DFT results

PET-MAD-S 1.6 (machine-learned potential) gives IrRu(110) surface (I4₁/amd, no. 141) (9.4 Å thick) a surface energy of 3.14 J/m^2.

SevenNet-l3i5 (machine-learned potential) predicts that La2AgAu (Pmn21) has a ΔHf of -0.55 eV atom⁻¹.

EAM (force field) predicts that Al₂Co₃Ti₂ (R3m, no. 160) (remark: doubtful: it relaxed to a cell whose proportions differ from the given one's by over 8%) has a single-crystal elastic constant C44 of 41.71 GPa, a Poisson's ratio (Voigt–Reuss–Hill average) of 0.322, an isotropic aggregate VP of 5.737 km s⁻¹, a shear sound speed (polycrystalline) of 2.939 km s⁻¹ and a Debye temperature (elastic) of 401.7 K.

v2-sregTM predicts that Cu₃S₂Cl₂ (I2₁3, no. 199) has a mean density of states in a window of roughly ±0.4 eV centred on EF of 0.836 states/eV per atom.

GGA-PBEsol predicts that Ru₂TbP₂(100) surface (I4/mmm, no. 139) (6.0 Å thick) has a magnetization M of 1.18 μB per atom.

HSE predicts that GaAl4P4As (I-4) has a lattice parameter a of 8.718 Å and a unit-cell parameter c of 5.514 Å.

TASK predicts that P substituting for S in MgAg2TiS4 (I-4) (1 in 16) has a net μ_spin per cell of 1 μB and a max. atomic spin moment ms of 0.253 μB.

r2SCAN+rVV10 predicts that ordered Pb₂CdO₂Br₀.₅Cl₁.₅ (P1, no. 1) has an average electron effective mass of 0.47 m0.

PET-MAD-S 1.6 (machine-learned potential) gives Ca3Zn2Cd2 (Immm) a Hill shear modulus of 17.21 GPa, a VRH Young's modulus of 44.39 GPa, a highest Γ-point phonon frequency of the simulation cell of 190.7 cm-1, a mixing energy relative to Ca₃Zn₄ and Ca₃Cd₄ in the Immm structure of -2.469 meV/atom, a Poisson's ratio (Voigt–Reuss–Hill average) of 0.290 and an isotropic aggregate VP of 3.651 km s⁻¹.

SG4 predicts that the point defect Sn_Si (4-fold site) in PdCoGe₂Si₂ (R3m, no. 160) (substituted fraction x = 1/8) has a mean density of states in a window of roughly ±0.4 eV centred on EF of 0.340 states/eV per atom.

r2SCAN+SOC gives the neutral point defect Sn_Pt (site 4 of 4) in Sn₂ZnPt₉ (P4/mmm, no. 123) (24-atom simulation cell) a mean density of states in a window of roughly ±0.4 eV centred on EF of 0.296 states/eV per atom.

r2SCAN+D3(BJ)-ATM gives Be₂RaP₂ (I4/mmm, no. 139) a ΔHf of -0.80 eV atom⁻¹.